Relaxed structures from a DFT study of these cases:
- interstitial C in Mo3Al (Pm-3n)
- a neutral Al vacancy in Mo3Al (Pm-3n)
- C trapped at a vacancy of Al in Mo3Al (Pm-3n)
- a neutral Mo vacancy in Mo3Al (Pm-3n)
- C trapped at a vacancy of Mo in Mo3Al (Pm-3n)
- C migration by the interstitial mechanism in Mo3Al (Pm-3n)

They can include metastable forms, forms that only their symmetry keeps from distorting, and reference structures, such as a clean host or a free molecule. Many lattices were held, and may come from another functional. Learned potentials proposed many of the starting structures, and made any amorphous part.

A supercell (32 Al, 1 C and 96 Mo atoms), relaxed in r2SCAN:
129
Lattice="9.9002 0 9.9002 0 9.9002 9.9002 -9.9002 -9.9002 0" pbc="T T T"
Al -0.001 0.004 0.014
Al -7.442 -7.408 2.496
Mo -6.201 -4.964 2.473
Mo -3.716 -4.954 2.48
Al -2.474 -2.477 2.474
Mo -1.265 0.018 2.471
Mo 1.236 0.062 2.535
Mo -0.298 2.636 3.573
Mo -4.917 -7.446 3.719
Mo -4.953 -2.486 3.714
Mo -0.001 -2.456 3.722
C 1.236 1.801 4.281
Mo -2.467 -6.181 4.943
Al -4.965 -4.97 4.944
Al -0.004 -4.945 4.942
Mo -7.43 -3.718 4.943
Mo -2.479 -3.707 4.943
Mo -2.478 -1.229 4.941
Mo -2.508 1.245 4.929
Mo -7.468 -6.215 4.969
Mo 2.531 -1.312 4.98
Al -4.961 -0.008 4.954
Al 0.016 0.02 4.967
Mo 2.774 1.101 5.113
Mo -4.908 -7.431 6.202
Mo -4.957 -2.485 6.185
Mo 0.008 -2.469 6.184
Mo 0.042 2.496 6.161
Al -2.461 -7.424 7.411
Mo -6.188 -4.955 7.409
Mo 1.237 -4.957 7.419
Mo -3.715 -4.944 7.415
Mo -1.24 -4.944 7.409
Al -7.428 -2.478 7.431
Al -2.476 -2.467 7.412
Al 2.487 -2.501 7.444
Mo -6.187 -0.003 7.43
Mo -3.709 0.004 7.421
Mo -1.224 0.001 7.41
Mo 6.215 -0.014 7.446
Al -2.461 2.47 7.405
Mo -1.238 4.936 7.419
Mo 1.237 4.943 7.416
Mo 1.266 -0.03 7.452
Mo 3.754 -0.039 7.476
Al 2.499 2.466 7.467
Mo -0.003 -7.422 8.634
Mo -4.956 -2.473 8.657
Mo 0 -2.468 8.654
Mo 4.968 -2.497 8.674
Mo -4.947 2.47 8.667
Mo 0.004 2.467 8.656
Mo 4.963 2.465 8.669
Mo 0.002 7.425 8.67
Mo -2.49 -6.174 9.872
Mo 2.466 -6.191 9.907
Al -4.962 -4.948 9.888
Al -0.013 -4.931 9.874
Mo -2.492 -3.701 9.879
Mo 2.475 -3.72 9.906
Mo -7.432 -1.227 9.918
Mo -2.475 -1.232 9.887
Mo 2.474 -1.248 9.912
Mo 7.431 -1.24 9.903
Al -4.952 0 9.897
Al 0 0.004 9.899
Al 4.953 -0.013 9.92
Mo -7.426 1.247 9.918
Mo -2.471 1.239 9.89
Mo 2.475 1.231 9.909
Mo 7.415 1.236 9.875
Mo -2.469 3.709 9.891
Mo 2.468 3.715 9.897
Al -4.949 4.937 9.907
Al 0.002 4.956 9.896
Mo -2.468 6.183 9.902
Mo 2.472 6.195 9.901
Mo -0.058 -7.394 11.063
Mo -4.957 -2.471 11.134
Mo 0.001 -2.464 11.126
Mo 4.948 -2.488 11.144
Mo -4.949 2.465 11.145
Mo -0.001 2.481 11.129
Mo 4.907 2.477 11.127
Mo 0.006 7.443 11.148
Mo -1.279 -4.898 12.335
Mo 1.209 -4.924 12.346
Al 7.285 2.481 12.304
Al -2.478 -2.455 12.362
Al 2.475 -2.476 12.379
Mo -6.161 -0.002 12.392
Mo -3.697 0.002 12.361
Mo -1.229 0.005 12.371
Mo 1.237 -0.001 12.374
Mo 3.704 -0.003 12.379
Mo 6.171 -0.013 12.376
Al -2.466 2.48 12.367
Al 2.457 2.477 12.374
Mo -1.24 4.957 12.371
Mo 1.232 4.96 12.373
Mo 3.697 4.953 12.369
Mo 6.16 4.973 12.361
Al 2.475 7.44 12.379
Mo 0 -2.466 13.605
Mo 0.003 2.477 13.606
Mo 4.915 2.471 13.617
Mo 4.96 7.401 13.61
Al -0.025 -4.909 14.839
Mo -2.441 1.243 14.846
Mo 7.383 3.726 14.842
Mo 7.413 6.194 14.841
Mo -2.433 -1.248 14.851
Mo 2.475 -1.246 14.856
Al -4.81 -0.07 14.856
Al 0.018 -0.001 14.852
Mo 2.473 1.231 14.852
Mo 2.466 3.7 14.853
Al 4.936 4.936 14.851
Mo 2.478 6.161 14.854
Mo 0.006 -2.479 16.091
Mo 0.007 2.478 16.076
Mo 4.943 2.467 16.094
Mo 4.964 7.396 16.102
Mo -1.223 -0.005 17.326
Mo 1.242 -0.002 17.334
Al 2.479 2.468 17.33
Mo 3.715 4.937 17.33
Mo 6.189 4.94 17.331
Al 7.437 7.415 17.327

A supercell (31 Al, 1 C and 96 Mo atoms), relaxed in r2SCAN:
128
Lattice="9.9002 0 9.9002 0 9.9002 9.9002 -9.9002 -9.9002 0" pbc="T T T"
Mo -1.259 0.016 2.432
Mo 1.194 -0.011 2.35
Al -7.433 -7.437 2.467
Mo -6.191 -4.954 2.473
Mo -3.714 -4.941 2.474
Al -2.465 -2.467 2.47
Mo -4.956 -7.421 3.709
Mo -4.949 -2.471 3.713
Mo 0.003 -2.472 3.712
Mo -0.002 2.48 3.699
Al -4.954 -9.898 4.942
Mo -7.43 -6.186 4.942
Al -4.952 -4.948 4.948
Mo -7.427 -3.711 4.95
Mo -2.477 -3.709 4.946
Mo -2.473 -1.232 4.944
Mo 2.469 -1.235 4.939
Al 0.004 0.004 4.901
Mo -2.473 1.239 4.942
Mo 2.469 1.237 4.935
Mo -2.479 -6.184 4.951
Al -0.003 -4.947 4.954
Al -4.954 0.002 4.958
Mo -4.958 -7.424 6.184
Mo -4.948 -2.476 6.189
Mo -0.001 -2.468 6.184
Mo -0.007 2.476 6.18
Al -2.486 -7.421 7.427
Mo -6.19 -4.952 7.423
Mo -3.716 -4.951 7.424
Mo -1.24 -4.955 7.43
Mo 1.233 -4.955 7.431
Al -7.411 -2.48 7.424
Al -2.469 -2.475 7.423
Al 2.476 -2.476 7.423
Mo -6.196 -0.006 7.437
Mo -3.709 0.002 7.426
Mo -1.235 0.003 7.412
Mo 1.23 0 7.416
Mo 3.704 0.004 7.419
Mo 6.175 0.001 7.418
Al -2.478 2.48 7.426
Al 2.466 2.476 7.418
Mo -1.238 4.963 7.427
Mo 1.233 4.959 7.425
Mo -0.018 -7.468 8.68
Mo -4.937 -2.48 8.659
Mo 0.001 -2.478 8.665
Mo 4.956 -2.468 8.663
Mo -4.959 2.478 8.665
Mo -0.004 2.486 8.663
Mo 4.941 2.474 8.663
Mo 0.025 7.508 8.67
Mo -2.488 -6.189 9.901
Mo 2.472 -6.191 9.901
Al -0.003 -4.98 9.9
Al 4.952 -4.942 9.901
Mo -2.471 -3.716 9.9
Mo 2.473 -3.713 9.9
Mo -7.352 -1.275 9.902
Mo -2.474 -1.236 9.901
Mo 2.468 -1.237 9.901
Mo 7.441 -1.206 9.901
C -9.289 -0.466 9.872
Al -4.939 0.017 9.901
Al -0.008 0.008 9.901
Al 4.959 0.001 9.9
Mo -7.475 1.231 9.9
Mo -2.478 1.244 9.9
Mo 2.472 1.234 9.9
Mo 7.431 1.233 9.901
Mo -2.474 3.724 9.901
Mo 2.469 3.701 9.901
Al 4.951 4.945 9.9
Al -0.007 4.983 9.901
Mo -2.472 6.213 9.9
Mo 2.48 6.165 9.899
Mo -0.021 -7.467 11.122
Mo -4.939 -2.481 11.141
Mo 0.001 -2.478 11.136
Mo 4.955 -2.467 11.138
Mo -4.959 2.479 11.135
Mo -0.004 2.487 11.139
Mo 4.939 2.475 11.139
Mo 0.026 7.511 11.13
Mo -1.239 -4.956 12.371
Mo 1.233 -4.954 12.372
Al -2.469 -2.475 12.378
Al 2.477 -2.476 12.377
Mo -6.197 -0.006 12.363
Mo -3.709 0.001 12.376
Mo -1.235 0.004 12.388
Mo 1.231 0 12.385
Mo 3.704 0.003 12.382
Mo 6.175 0.002 12.383
Al -2.479 2.48 12.375
Al 2.466 2.475 12.383
Al 7.414 2.479 12.375
Mo 3.709 4.949 12.377
Mo 6.183 4.949 12.377
Mo -1.238 4.965 12.373
Mo 1.232 4.959 12.376
Al 2.489 7.42 12.377
Mo -0.001 -2.469 13.617
Mo -0.007 2.476 13.621
Mo 4.942 2.476 13.617
Mo 4.953 7.425 13.612
Al 9.897 4.953 14.848
Mo -2.473 -1.232 14.858
Mo 2.47 -1.234 14.862
Al 0.004 0.006 14.899
Mo -2.473 1.239 14.858
Mo 2.468 1.238 14.865
Mo 2.471 3.715 14.859
Mo 7.421 3.716 14.852
Al 4.948 4.951 14.853
Mo 2.473 6.189 14.851
Mo 7.423 6.192 14.855
Mo 0.002 -2.472 16.089
Mo -0.003 2.481 16.102
Mo 4.944 2.478 16.091
Mo 4.95 7.429 16.088
Al 2.468 2.462 17.333
Mo 3.709 4.947 17.326
Mo 6.186 4.958 17.328
Al 7.436 7.433 17.33
Mo -1.259 0.016 17.37
Mo 1.196 -0.011 17.45

A supercell (31 Al, 1 C and 96 Mo atoms), relaxed in r2SCAN:
128
Lattice="9.9002 0 9.9002 0 9.9002 9.9002 -9.9002 -9.9002 0" pbc="T T T"
C -0.461 -0.436 0.463
Mo 1.233 -0.007 2.401
Al -7.429 -7.434 2.47
Mo -6.188 -4.956 2.474
Mo -3.714 -4.956 2.478
Al -2.49 -2.487 2.49
Mo -1.245 -0.009 2.454
Mo -4.953 -7.426 3.714
Mo -4.957 -2.477 3.713
Mo -0.006 -2.476 3.721
Mo -0.005 2.469 3.697
Mo -7.426 -6.189 4.948
Mo 2.473 -1.235 4.944
Al 0.005 0.002 4.93
Mo -2.477 1.237 4.947
Mo 2.473 1.235 4.939
Al 0 4.946 4.946
Mo -2.475 -6.187 4.957
Al -4.952 -4.951 4.952
Al -0.001 -4.948 4.953
Mo -7.426 -3.713 4.952
Mo -2.477 -3.712 4.956
Mo -2.48 -1.237 4.955
Al 4.954 0.001 4.955
Mo -4.947 -7.425 6.19
Mo -4.957 -2.474 6.187
Mo -0.002 -2.472 6.195
Mo 0.001 2.474 6.183
Al -2.47 -7.428 7.435
Mo -3.713 -4.952 7.427
Mo 1.236 -4.952 7.429
Mo -6.189 -4.946 7.426
Mo -1.237 -4.949 7.429
Al -7.435 -2.469 7.428
Al -2.483 -2.473 7.431
Al 2.475 -2.473 7.425
Mo -6.19 0.001 7.417
Mo -3.716 0.003 7.426
Mo -1.236 0.001 7.421
Mo 1.237 0.001 7.418
Mo 3.717 0.002 7.427
Mo 6.204 -0.005 7.433
Al -2.474 2.476 7.425
Al 2.476 2.477 7.424
Mo -1.235 4.957 7.426
Mo 1.235 4.962 7.428
Mo 0.014 -7.453 8.664
Mo -4.964 -2.468 8.664
Mo -0.002 -2.482 8.668
Mo 4.952 -2.476 8.664
Mo -4.953 2.471 8.663
Mo 0.001 2.484 8.662
Mo 4.962 2.473 8.665
Mo -0.006 7.503 8.667
Mo -2.478 -6.189 9.903
Mo 2.482 -6.189 9.901
Al 0 -4.981 9.903
Mo -2.476 -3.713 9.901
Mo 2.474 -3.716 9.898
Mo -7.481 -1.209 9.897
Mo -2.479 -1.236 9.904
Mo 2.479 -1.235 9.9
Mo 7.45 -1.244 9.911
Al -4.981 -0.002 9.9
Al 0.005 0.005 9.895
Al 4.971 0.006 9.899
Mo -7.453 1.235 9.885
Mo -2.481 1.233 9.902
Mo 2.483 1.239 9.899
Mo 7.503 1.233 9.91
Mo -2.473 3.706 9.902
Mo 2.473 3.719 9.898
Al -4.949 4.947 9.9
Al 0.002 4.974 9.895
Al 4.945 4.956 9.9
Mo -2.476 6.179 9.906
Mo 2.469 6.205 9.904
Mo 0.003 -7.481 11.109
Mo -4.962 -2.468 11.137
Mo -0.004 -2.477 11.136
Mo 4.947 -2.478 11.138
Mo -4.951 2.471 11.137
Mo -0.001 2.481 11.136
Mo 4.956 2.475 11.134
Mo -0.013 7.456 11.143
Mo -1.237 -4.96 12.37
Mo 1.235 -4.964 12.37
Al -2.479 -2.479 12.379
Al 2.47 -2.481 12.374
Mo -6.189 -0.001 12.379
Mo -3.715 0 12.377
Mo -1.237 -0.002 12.378
Mo 1.232 -0.001 12.381
Mo 3.704 -0.001 12.373
Mo 6.178 -0.006 12.377
Al -2.474 2.471 12.382
Al 2.474 2.476 12.373
Al 7.422 2.467 12.376
Mo -1.238 4.95 12.378
Mo 6.187 4.948 12.375
Mo 1.236 4.953 12.376
Mo 3.712 4.954 12.375
Al 2.465 7.426 12.377
Mo -0.001 -2.476 13.614
Mo 0.002 2.475 13.616
Mo 4.951 2.475 13.611
Mo 4.946 7.426 13.613
Al 4.946 0 14.849
Mo 2.474 3.715 14.849
Mo 7.425 3.713 14.849
Mo 2.475 6.189 14.849
Mo -2.471 -1.237 14.861
Mo 2.469 -1.236 14.851
Al -0.003 0.001 14.879
Mo -2.469 1.236 14.864
Mo 2.471 1.238 14.85
Al 4.949 4.95 14.85
Mo 7.425 6.188 14.854
Mo -0.003 -2.477 16.089
Mo 0 2.484 16.089
Mo 4.95 2.476 16.085
Mo 4.952 7.426 16.089
Al 2.479 2.48 17.32
Mo 3.714 4.952 17.325
Mo 6.189 4.952 17.326
Al 7.425 7.424 17.335
Mo -1.209 0.005 17.377
Mo 1.234 0.013 17.352

A supercell (32 Al, 1 C and 95 Mo atoms), relaxed in r2SCAN:
128
Lattice="9.9002 0 9.9002 0 9.9002 9.9002 -9.9002 -9.9002 0" pbc="T T T"
Al -4.951 -4.949 0.008
Al -7.487 -7.395 2.445
Mo -1.049 0.017 2.448
Mo -6.194 -4.946 2.477
Mo -3.713 -4.941 2.478
Al -2.438 -2.446 2.49
C 1.503 -0.579 3.387
Mo -4.999 -7.438 3.706
Mo -4.929 -2.465 3.713
Mo 0.062 -2.416 3.721
Mo -0.039 2.545 3.716
Mo -7.449 -6.18 4.94
Al -4.954 -4.953 4.946
Mo -7.422 -3.705 4.944
Al -4.925 0.001 4.94
Al 4.912 -0.011 4.931
Mo 2.453 1.237 4.92
Mo -2.483 -6.184 4.954
Al -0.004 -4.942 4.951
Mo -2.466 -3.706 4.95
Mo -2.434 -1.225 4.96
Al 0.027 0.034 4.951
Mo -2.449 1.245 4.96
Mo 2.481 -1.296 5.058
Mo -4.971 -7.43 6.184
Mo -4.94 -2.472 6.183
Mo 0.002 -2.478 6.21
Mo -0.013 2.489 6.193
Al -2.482 -7.424 7.427
Mo -6.192 -4.953 7.42
Mo -3.718 -4.952 7.423
Mo 1.234 -4.96 7.434
Mo -1.242 -4.948 7.427
Al -7.423 -2.481 7.401
Al -2.478 -2.475 7.43
Mo -6.185 -0.001 7.415
Mo -3.713 0 7.429
Mo -1.237 0.002 7.436
Mo 1.238 -0.009 7.444
Mo 3.716 0.002 7.441
Mo 6.186 0 7.425
Al -2.478 2.48 7.434
Al 2.465 2.468 7.409
Mo 1.235 4.948 7.423
Mo -1.239 4.955 7.429
Al 2.478 -2.499 7.474
Mo 0.001 -7.422 8.66
Mo -4.952 -2.468 8.662
Mo -0.007 -2.469 8.677
Mo 4.958 -2.475 8.676
Mo -4.955 2.473 8.667
Mo -0.002 2.476 8.668
Mo 4.944 2.476 8.661
Mo 0.008 7.433 8.65
Mo -7.407 -1.243 9.825
Mo -2.479 -6.182 9.902
Mo 2.465 -6.18 9.896
Al -0.007 -4.938 9.904
Mo -2.486 -3.706 9.907
Mo 2.476 -3.711 9.915
Mo -2.495 -1.231 9.904
Mo 2.481 -1.227 9.914
Mo 7.461 -1.231 9.907
Al -9.846 0.015 9.908
Al -4.971 0.004 9.927
Al -0.01 0.009 9.915
Al 4.976 0.003 9.914
Mo -7.407 1.237 9.869
Mo -2.495 1.242 9.911
Mo 2.48 1.241 9.901
Mo 7.454 1.243 9.904
Mo -2.477 3.718 9.912
Mo 2.474 3.715 9.896
Al 0.001 4.951 9.901
Al 4.945 4.956 9.899
Mo -2.468 6.196 9.913
Mo 2.471 6.188 9.894
Mo -0.035 -7.379 11.138
Mo -4.988 -2.468 11.142
Mo -0.008 -2.461 11.145
Mo 4.977 -2.462 11.146
Mo -4.981 2.474 11.141
Mo -0.01 2.48 11.143
Mo 4.962 2.473 11.137
Mo -0.018 7.413 11.105
Mo -1.248 -4.929 12.377
Mo 1.227 -4.917 12.377
Al -2.504 -2.455 12.377
Al 2.486 -2.459 12.378
Mo -6.478 0.026 12.41
Mo -3.797 0.002 12.378
Mo -1.276 0.011 12.378
Mo 1.237 0.008 12.379
Mo 3.733 0.008 12.376
Mo 6.281 0.007 12.379
Al -2.503 2.477 12.383
Al 2.477 2.477 12.37
Al 7.429 2.468 12.378
Mo -1.234 4.961 12.381
Mo 1.238 4.956 12.377
Mo 3.705 4.96 12.376
Mo 6.178 4.959 12.379
Al 2.442 7.457 12.355
Mo -0.011 -2.457 13.61
Mo -0.01 2.478 13.613
Mo 4.96 2.472 13.613
Mo 4.917 7.419 13.623
Mo 2.479 -1.23 14.842
Al -0.019 0.01 14.844
Mo -2.509 1.24 14.848
Mo 2.478 1.235 14.844
Al -0.006 -4.925 14.853
Mo -2.5 -1.229 14.853
Mo 2.472 3.7 14.853
Mo 7.423 3.723 14.853
Al 4.951 4.942 14.857
Mo 2.478 6.152 14.874
Mo 7.415 6.197 14.851
Mo -0.006 -2.465 16.082
Mo -0.009 2.479 16.087
Mo 4.952 2.47 16.09
Mo 4.956 7.417 16.104
Mo -1.234 0.005 17.33
Mo 1.236 -0.001 17.306
Al 2.473 2.468 17.321
Mo 3.714 4.942 17.334
Mo 6.188 4.949 17.337
Al 7.428 7.428 17.333
